First-principles data

Crystal  Symmetry  Case  Method  Remark  Result
amorphous phase of In-Ga-Zn-O with 3:1:2 cation stoichiometry  -  Zn atom (bonded to 5 O; 3.76 Å from the defect) at an O vacancy with one H 2.0 Å away (charge -1; as H on metal; the missing O was bonded to 3 In; the metals nearest to the vacant site are In at 1.7 Å, In at 1.7 Å, In at 2.2 Å, Ga at 3.6 Å and Ga at 3.6 Å)  LAK on r2SCAN geometries  such values missed their lab check; a learned potential made the glass; metals trap two of the electrons, and in HSE06 such forms are almost never as stable as charge +1  C_Q (e²qQ/h) of ⁶⁷Zn 12.4 MHz
C on Ga's site with added H near the interface of Al2O3 on GaN(0001)  -  3.3 Å into the GaN from interface 1, the Ga face, (0001), of GaN against Al2O3  HSE06  one site in one model; the passivant doesn't stay bonded at the defect; not checked against measurements  energy gain on capture of a free H atom (positive if bound) without change of the charge state +2 4.43 eV; energy gain on capture of a free H atom (positive if bound) without change of the charge state +1 2.65 eV; binding energy relative to an isolated H atom with the Fermi level at midgap of GaN (positive = bound) 3.25 eV
zinc-blende GaP  F-43m  Te on P's site next to a vacancy of P, charge 0  r2SCAN  -  Bader partial charge q on one gallium atom lying 1.8 Å from the defect center 0.50 e; 2-atom average of the Ga net atomic charge (Bader) at 2.7 Å from the defect center 0.55 e; 2-atom average of the Ga net atomic charge (Bader) at 3.3 Å from the defect center 0.75 e; 2-atom average of the P net atomic charge (Bader) at 3.3 Å from the defect center -0.81 e; Bader partial charge q on one phosphorus atom lying 3.4 Å from the defect center -0.79 e; Bader partial charge q on one gallium atom lying 3.7 Å from the defect center 0.61 e
gallium(III) nitride (GaN)  -  manganese-zinc pair (Mn<sub>Ga</sub>–Zn<sub>Ga</sub>), charge -1, spin 2, about Cs symmetry, nucleus: Zn with 4 N at 2.02 to 2.09 Å, part of the defect, 3.11 Å from the atom with the most spin  HSE06  -  ⁶⁷Zn quadrupolar coupling constant C<sub>Q</sub> 9.63 MHz; quadrupolar asymmetry parameter η<sub>Q</sub> 0.50; N↑ − N↓ in the atom's Voronoi cell 0.000 electrons; N<sub>s</sub>↑ − N<sub>s</sub>↓ in the atom's PAW sphere 0.002 electrons; d-orbital spin population in the atom's PAW sphere -0.003 electrons
Os  P63/mmc  Cr migration by the vacancy mechanism, on Os's site, paired with a vacancy of Os  RPBE on r2SCAN geometries  the same calculation in r2SCAN missed its lab check on differences between solutes  E<sub>a</sub> for diffusion, equilibrium c<sub>v</sub> 5.93 eV; diffusion activation energy at constant vacancy concentration 2.86 eV
acetic acid adsorbed on hydroxylated tetragonal SrTiO3(001), SrO-ended, with 3.3 OH that bridge two Sr and 3.3 lattice OH per nm²  -  coverage 0.83 per nm², reacted: split into C2H3O2 (on Sr) and H (on O), 1 O-H bond opened  RPBE-D3//r2SCAN+rVV10  not checked against measurements; the real surface's reconstruction is left out; the surface is metastable, as it has a lower form; other products may be lower  ΔE<sub>ads</sub>, reactive, from the gas phase (exothermic < 0) -1.80 eV
reaction Al(CH2CHCH2)(N(CH3)2)* → Al(N(CH3)2)* + CH2CHCH2* on Al-terminated NiAl(100)  -  -  harmonic transition-state theory on rev-vdW-DF2  this method missed its lab check on barriers  log10(k<sub>1</sub>/s⁻¹), forward step, T = 200 °C 4.8; log10(k<sub>1</sub>/s⁻¹), forward step, T = 300 °C 6.2; log10(k<sub>1</sub>/s⁻¹), forward step, T = 400 °C 7.2; log10 k<sub>b</sub> (s⁻¹ per site, unit coverages) at 300 °C 2.4
Mo(CH<sub>2</sub>CHCH<sub>2</sub>)<sub>4</sub> on O-precovered Mo(110) (9.1 O/nm²)  -  1.75 nm² cell  rev-vdW-DF2  -  net adsorbate charge (Bader partitioning of the electron density) -0.45 e; work-function difference between the surface with and without the adsorbate -0.90 eV; highest adsorbate normal-mode frequency (harmonic approximation) 3139 cm-1
amorphous In-Ga-Zn oxide (In:Ga:Zn = 10:1:1)  -  O atom (bonded to 1 In, 1 Ga and 1 Zn at 1.80 to 2.12 Å), defect-free, quenched sample 6  LAK on r2SCAN geometries  such values missed their lab check; a learned potential made the glass  oxygen-17 quadrupolar coupling C_Q 4.99 MHz
bilayer of GaSe-type Ga2SSe (Se-Ga-Ga-S from the bottom) on GaSe in AbbA AccA stacking  -  sites lettered from the bottom, anions in capitals, strained to a common lattice  rev-vdW-DF2  not checked against measurements; sensitive to the choice of valence shells  energy vs. the AbbA BaaB stacking 63.15 meV per unit cell; perpendicular distance between facing atomic planes of neighbouring layers 3.855 Å
hafnium mononitride (HfN)  Fm-3m  in shear on (111) along [11-2], other stresses relaxed  r2SCAN  not checked against measurements; in r2SCAN an instability sets in before the peak  engineering shear strain at peak shear stress 45.5 %
CH3CH2C(O)CHCCCH_ads on iridium (100)  -  -  RPBE//rev-vdW-DF2  the same calculation in rev-vdW-DF2 missed its lab check  formation energy referenced to gas-phase CH<sub>4</sub>, H<sub>2</sub>O and H<sub>2</sub> 8.84 eV
an extra O atom in amorphous NbN  -  in one cell, at the most stable site, with nearby atoms Nb 2.09, Nb 2.15, Nb 2.25, Nb 2.39 Å away  r2SCAN  a most stable site has a host atom moved to another place, and a lower one may have been missed; a learned potential made the glass  oxygen vibrational wavenumber in the fixed host (lowest of three modes) 249 cm-1; frequency of the second-lowest of the three oxygen vibrational modes with the host held fixed 360 cm-1; ν<sub>max</sub> of the three O modes (host fixed) 548 cm-1
amorphous phase of In-Ga-Zn-O with 1:4:1 cation stoichiometry  -  Zn atom (bonded to 4 O; 3.08 Å from the defect) at interstitial H (charge +1; as a hydroxyl; nearest metals Ga at 2.3 Å, In at 2.5 Å, In at 2.5 Å, Ga at 2.6 Å and Ga at 2.8 Å)  r2SCAN  such values missed their lab check; a learned potential made the glass  C_Q (e²qQ/h) of ⁶⁷Zn 17.5 MHz; η<sub>Q</sub> 0.67
aqueous reaction with reactants HCl and Cd(OH)(SeH)(H<sub>2</sub>O)<sub>2</sub> and products CdCl(OH)(H<sub>2</sub>O)<sub>2</sub> and SeH<sub>2</sub>  -  undissociated molecules at 1 mol/L in pure water, no explicit solvent  ωB97M-V/C-PCM//B3LYP-D4  checked against only a few measurements  free-energy change ΔG from reactants to products at 25 °C -25.1 kJ/mol
ZnInGaO4  R3m  P on O's site, ordered model, (3 Ga + 1 Zn)-coordinated O site, charge +1, P relaxed off the site, no free-carrier scattering, 1e20 defects/cm³  r2SCAN + T-matrix and Boltzmann transport  this method missed its lab check on dopants that give free carriers; the defect's scattering is probably a little low; the real, disordered material conducts heat much less well  average inverse relaxation time for phonon-defect scattering at 0.5 THz (force-constant change ΔK only) 0.051 ns⁻¹; average inverse relaxation time for phonon-defect scattering at 1 THz (force-constant change ΔK only) 0.95 ns⁻¹